Computed values

We ran r²SCAN+rVV10 on the (001) surface of SeS (space group P1) (ending in half a plane of Se over Se, S and Se, from the bulk band edges) and found that its VBM depth below vacuum is 5.35 eV.

We ran r²SCAN+rVV10 on the (100) surface plane of AuGa₅Te₈ (gold gallium telluride) (space group C2) (terminated by half a plane of Te, with Ga beneath, from the bulk band edges) and found that its VBM depth below vacuum is 4.97 eV.

When the (10-11) surface of GdH3 (space group P-3c1) (ending in 2 H over H and Gd, from the bulk band edges) is calculated with hybrid DFT (HSE06), the VBM depth below vacuum is 4.35 eV.

When the (010) surface plane of SrZnTi₂O₆ (strontium zinc titanium oxide) (space group C2/c) (Zn-terminated, with 2 O and Sr beneath, from the bulk band edges) is calculated with hybrid DFT (HSE06), the VBM depth below vacuum is 6.80 eV.

We ran r²SCAN+rVV10 on the (130) surface plane of Ba₂MgAs₂ (barium magnesium arsenide) (space group Cmc2₁) (Ba-terminated, with Mg beneath, from the bulk band edges) and found that its VBM depth below vacuum is 3.07 eV.

When the (111) surface of Ti6Ga2O (space group Fm-3m) (ending in O over Ti3Ga, from the bulk band edges) is calculated with hybrid DFT (HSE06), the VBM depth below vacuum is 4.70 eV.

When the (110) surface of CaTiGeO5 (space group C2/c) (ending in O over CaGeO, from the bulk band edges) is calculated with hybrid DFT (HSE06), the VBM depth below vacuum is 8.70 eV.

When the (010) surface plane of La₈Cu₃O₁₆ (lanthanum copper oxide) (space group P1) (O-terminated, with LaO beneath, from the bulk band edges) is calculated with hybrid DFT (HSE06), the VBM depth below vacuum is 4.36 eV.

When the (010) surface of BiCuPdS3 (space group P212121) (ending in BiCuPdS3 over BiCuPdS3, pattern: 1 of 2 that end so, from the bulk band edges) is calculated with hybrid DFT (HSE06), the VBM depth below vacuum is 5.81 eV.

When the (001) surface plane of CaFe₄O₆ (calcium iron oxide) (space group Cmcm) (terminated by half a plane of O, with Fe beneath, from the bulk band edges) is calculated with hybrid DFT (HSE06), the VBM depth below vacuum is 4.72 eV.

We ran hybrid DFT (HSE06) on ordered In₀.₈₇₅Al₀.₁₂₅As (110) (space group F4̄3m) (In₃AlAs₄-terminated, with As beneath, from the bulk band edges) and found that its VBM depth below vacuum is 5.30 eV.

When Ba₂La₂NiTe₂O₁₂ (0001) (space group R3̄) (Ba-terminated, with 3 O beneath, from the bulk band edges) is calculated with r²SCAN+U, the VBM depth below vacuum is 4.82 eV.